First-principles data

crystal	space group	system	functional	remark	result
Mg4Sn3GeAs8	P1	-	r2SCAN	-	m_e* 0.10 m₀
Cs₂SI₄Br₂	I4/mmm, tetragonal	-	PBEsol	-	G_H 6.10 GPa; isotropic Young's modulus in the Voigt–Reuss–Hill (VRH) scheme 15.67 GPa; single-crystal elastic constant C11 24.41 GPa; single-crystal elastic constant C12 5.90 GPa; single-crystal elastic constant C13 7.65 GPa; single-crystal elastic constant C33 18.13 GPa
magnesium cadmium mercury sulfide (MgCd₂HgS₄)	P3m1, trigonal	-	r2SCAN-L	-	m_e* 0.15 m₀
In₂TeS	Pmn2₁, orthorhombic	uniaxially strained by +1% along [001]	PBEsol	doubtful: it relaxed to a cell whose proportions differ from the given one's by over 8%	lowest zone-center optical phonon frequency (negative if imaginary) 32.95 cm⁻¹; direction-averaged optical dielectric constant 15.39; n_avg (long-wavelength limit, mean over directions) 3.923
SrMg₂As₂O₈	R-3, rhombohedral	-	r2SCAN	-	cell parameter a 4.986 Å; unit cell dimension c 21.95 Å; volumetric mass density 4.365 g/cm³; nearest-neighbor distance averaged over all atoms 1.835 Å; average distance d_avg from Mg to the 6 nearest atoms 2.066 Å
zinc cadmium telluride (ZnCdTe₂)	Cm, monoclinic	-	PBEsol	-	heat of formation -0.38 eV/atom
Rb₄Sn₃GeSb₂Bi₂	Cm, monoclinic	-	PBEsol	-	transverse acoustic velocity v_T in polycrystalline form 1.561 km s⁻¹; θ_D from elastic constants 154.2 K
rock-salt HfN	-	uniaxially strained by +1.2% along [111]	r2SCAN	-	density of electronic states g(E) within roughly 0.2 eV on either side of the Fermi level 0.297 states/eV per atom; ⟨v_F⟩ 11.02 10⁵ m/s; strain energy per atom 1.776 meV per atom; uniaxial normal stress (compression negative) 4.064 GPa
Rb₂In₂PbSn intermetallic	P4mm, tetragonal	+3.6% shear, axes [001] and [110]	HISS	-	calculated band gap E_g 0.00 eV
Hf₅Pd₃ intermetallic	P4/mmm, tetragonal	-	HSE06	without LO-TO splitting	highest Γ-point phonon frequency 165 cm⁻¹
Ge₃Si	Pmma, orthorhombic	(010) biaxial strain, ε = -1.5%	GFN1-xTB (tight binding)	without LO-TO splitting	highest Γ-point phonon frequency 337 cm⁻¹
Al₄NPAs₂	Pm, monoclinic	-	rSCAN	doubtful: the gap is so narrow that the bands may be crossed or inverted	calculated band gap E_g 0.14 eV
Li₆Br₂I₃Cl	P1, triclinic	-	r2SCAN	-	volumetric mass density 3.061 g/cm³; nearest-neighbor distance averaged over all atoms 2.527 Å; cell parameter a 7.406 Å; lattice parameter b 7.419 Å; unit cell dimension c 7.438 Å; average distance d_avg from I to the 4 nearest atoms 2.760 Å
Sr₄Zn intermetallic	I4/m, tetragonal	-	PBEsol	-	single-crystal elastic constant C33 36.82 GPa; single-crystal elastic constant C44 10.95 GPa; Voigt-Reuss-Hill Poisson ratio ν_VRH 0.315
InAl₃P₃As	Pmm2, orthorhombic	under biaxial strain of +1.5% in the (001) plane, other dimensions fixed	HISS	-	calculated band gap E_g 2.44 eV
manganese aluminum germanide (Mn₂AlGe)	I4mm, tetragonal	-	HSE12s	-	lowest zone-center optical phonon frequency (negative if imaginary) 117.4 cm⁻¹
lithium iridium telluride (LiIrTe₂)	P-3m1, trigonal	+4.5% shear, axes [11-20] and [1-100]	LDA	without LO-TO splitting	highest Γ-point phonon frequency 339 cm⁻¹
Cd₄SO₃	P6₃mc, hexagonal	-	PBEsol	-	highest zone-center phonon frequency of the computed cell 456.7 cm⁻¹; ΔH_mix relative to CdS (P63mc) and CdO (P63mc) 23.43 meV per atom; G_H 15.21 GPa; isotropic Young's modulus in the Voigt–Reuss–Hill (VRH) scheme 43.22 GPa; single-crystal elastic constant C11 109.8 GPa; single-crystal elastic constant C12 81.18 GPa
Mg4SnSiO8	P3m1	-	PBEsol	without LO-TO splitting	highest Γ-point phonon frequency 886 cm⁻¹
copper zirconium nitride (CuZr₂N)	R3m, rhombohedral	-	vdW-DF2	-	volume 16.6 Å3/atom
Ag₂Pb₂BrCl₅	Cm, monoclinic	-	HSEsol	-	transverse acoustic velocity v_T in polycrystalline form 0.941 km s⁻¹; θ_D from elastic constants 99.71 K
Al₂CO	R-3m, rhombohedral	(11-20) biaxial strain, ε = +1%	HSE06	-	calculated band gap E_g 1.61 eV
Sc₄Sb₃Se	Cmmm, orthorhombic	-	HSE06	-	heat of formation -1.30 eV/atom
Y₃ScPt₄ intermetallic	P4/mmm, tetragonal	-	r2SCAN	-	room-temperature resistivity 13.4 μΩ-cm